DFT results

- TiN (titanium nitride), (001) surface, t_film = 10.6 Å: PW91 (remark: doubtful: it includes the strain energy of another functional's geometry) E_surf 1.3 J m-2
- Ag₂Au(0001) slab in P-3m1, trigonal, t_film = 7.2 Å: revPBE (remark: doubtful) density of states within about 0.2 eV of the Fermi energy 0.317 states/eV per atom
- ordered NiGe₀.₅Si₀.₅(010) slab in Pmc2₁, orthorhombic, t_film = 11.5 Å: RPBE work function φ 3.9 eV
- wurtzite boron nitride, C_N, substituted fraction x = 1/18: LDA lattice parameter along the a axis 2.532 angstrom, cell parameter along the c axis 4.197 angstrom, ⟨dNN⟩ (dopant site, 4-fold coordination) 1.572 angstrom, ΔV/V (per-atom volumes) 0.795 %
- ZrHf₃S₄Se₄ in P3m1, trigonal, 2D form, 2L: PBE+D3(BJ) ionisation energy 5.7 eV
- ScNbH2 in Pmmm, neutral H interstitial, 32-atom cell, from the pure elements: PET-OMAD-S (machine-learned potential) defect formation energy -0.8 eV
- ZrS₂ (zirconium disulfide) in P2₁/c, monoclinic, (001) surface, t_film = 9.3 Å: PBE calculated smallest direct gap 1.210 eV
- AuPt(10-10) slab in R-3m, rhombohedral, t_film = 5.8 Å: PBE density of states within about 0.2 eV of the Fermi energy 1.036 states/eV per atom